Formula & Symmetry & Functional & Remark & ω$_{LO}$,max [1/cm] \\
\hline
orthorhombic BiMoO$_4$ & Pnc2 & r2SCAN+U and HSE06 & - & 795 \\
tetragonal CuLaOTe & P4/nmm & r2SCAN & - & 511 \\
double perovskite Sr$_2$ZnUO$_6$ & - & r2SCAN & - & 674 \\
NaVO2F2 & P21 & r2SCAN & - & 1095 \\
monoclinic AgCuF$_4$ & P2$_1$/c & PBEsol+U & - & 556 \\
tetragonal GaO$_6$SbTi & P4$_2$nm & r2SCAN & - & 794 \\
tetragonal Bi$_2$DyIO$_4$ & P4/mmm & r2SCAN & - & 518 \\
K2LiBO3 & C2 & r2SCAN & - & 1335 \\
monoclinic ClHoO$_4$W & C2/m & r2SCAN & - & 1009 \\
Ag2HgGeSe2S2 & C2 & r2SCAN and r2SCAN+rVV10 & - & 394 \\
orthorhombic N$_6$Sr & Fddd & r2SCAN & - & 2247 \\
Sr2CoMoO6 & C2/m & r2SCAN+U and HSE06 & - & 764 \\
monoclinic AsPSb$_2$Sr$_6$ & P2$_1$/c & r2SCAN and r2SCAN+rVV10 & - & 268 \\
CoSb2F12 & P-1 & r2SCAN+U+rVV10 and HSE06 & - & 725 \\
weberite-type O$_7$Sm$_3$Ta & C222$_1$ & r2SCAN & - & 862 \\
rhombohedral BaCa$_6$O$_{17}$V$_4$ & R-3m & r2SCAN & - & 947 \\
monoclinic AlAsGa$_2$Se$_3$ & Cm & r2SCAN and r2SCAN+rVV10 & - & 431 \\
rhombohedral Cd$_4$S$_5$Zn & R3m & r2SCAN & - & 330 \\
triclinic BaF$_3$O$_2$ & P-1 & r2SCAN+rVV10 and HSE06 & - & 1672 \\
tetragonal CrO$_4$Sm & I4$_1$22 & r2SCAN+U and HSE06 & - & 943 \\
orthorhombic Ba$_2$InS$_5$Sc & Cmc2$_1$ & r2SCAN and r2SCAN+rVV10 & - & 364 \\
NaCrF6 & Pnma & r2SCAN+U and HSE06 & - & 798 \\
MgV(CO3)2 & R-3 & r2SCAN+U and HSE06 & - & 1590 \\
YVF6 & Fm-3m & r2SCAN+U and HSE06 & has imaginary modes & 655 \\
cubic Al$_2$Se$_4$Zn & Fd-3m & r2SCAN & - & 386 \\
monoclinic ClH$_2$O$_2$Tm & P2$_1$/m & r2SCAN and r2SCAN+rVV10 & - & 3714 \\
cubic F$_6$MgZr & - & r2SCAN & has imaginary modes & 665 \\
eldfellite-type NaO$_8$S$_2$V & - & r2SCAN+U and HSE06 & - & 1322 \\
monoclinic BaC$_2$F$_6$O$_6$S$_2$ & C2/c & r2SCAN and r2SCAN+rVV10 & - & 1337 \\
orthorhombic Ge$_2$O$_7$S & Pmn2$_1$ & r2SCAN and r2SCAN+rVV10 & - & 1437 \\
rhombohedral Cr$_3$GaHfSe$_8$ & R3m & r2SCAN and PBEsol+U & - & 286 \\
ilmenite-type ZnTiO3 & R-3 & r2SCAN & - & 765 \\